First-principles data

GaAlNSb in Cc was studied in r2SCAN (remark: doubtful), where its orientationally averaged effective hole mass (harmonic average) equals 1.381 m₀.
Within r2SCAN, AlGa4N3As2 in P1 (remark: doubtful) is found to have an orientationally averaged effective hole mass (harmonic average) of 0.323 m₀.
Nb substituting for U in UNi2Ge2 in I4/mmm (1 in 6) was studied in r2SCAN, where its electronic density of states near the Fermi level (within about 0.4 eV) equals 0.821 states/eV per atom, its near-EF spin polarization equals 4.88 %, its total magnetic moment per cell equals 2.927 μ_B and its largest atomic spin magnetic moment equals 2.224 μ_B.
Within vdW-DF2, Mo3Se4 in R-3 is found to have a theoretical width of the largest electronic gap close to EF of 1.023 eV and a theoretical HOMO-LUMO energy gap ΔEHL of 0.015 eV. Measurements on Mo3Se4 (R-3) find a band gap of 0 eV (Chevrel phase, a metal, no gap).
The (110) surface of HfRhNiSn in F-43m (6.7 Å film) was studied in HSE06, where its theoretical VBM–CBM gap equals 0.0 eV.
TbNi₂B₂C in I4/mmm was studied in PBEsol, where its a equals 3.489 angstrom, its lattice parameter c equals 10.33 angstrom, its ρ equals 8.185 g/cm^3, its average distance from each atom to its closest neighbor equals 1.843 angstrom and its minimum atomic pair distance r_min equals 1.493 angstrom. As measured, it has a = 3.56 Å (298 K).
Within TASK, a nanosheet of ordered HfS₁.₆Se₀.₄ is found to have an IP of 6.6 eV.
a rocksalt NaCl(0 0 1) slab (11.2 Å thin film) was studied in r2SCAN, where its average distance from each atom to its closest neighbor equals 2.775 angstrom, its extent of the slab's atomic coordinates along the surface normal equals 8.494 angstrom and its minimum atomic pair distance r_min equals 2.756 angstrom.
Within r2SCAN, carbon at the nitrogen position in Ca₄N₂ClI in R3̄m (substituted fraction x = 1/8) is found to have a substitution energy E_sub of 3.9 eV.
Within r2SCAN, scandium at the tungsten position in WTi₂O₆ in C222 (substituted fraction x = 1/4) is found to have a substitution energy E_sub of -6.4 eV.
a Li₂PbO₃(0 1 0) slab in C2/c (4.6 Å thin film) was studied in HSE06, where its IP equals 6.1 eV.
Within MACE-MPA-0+D3(BJ) (machine-learned potential), InAlCl6 in C2 is found to have a mean atomic volume of 25 Å³/atom.